Calculated properties

VASP (PBEsol with hybrid band edges) run on SnS–SnSe alloy (10% SnSe) doped with Na to 10^18.5 cm⁻³ and grown at 300 °C at anion share 0.85 (remark: in holes, at the solubility limit) finished: log10 of the doping limit per cm³ = 19.60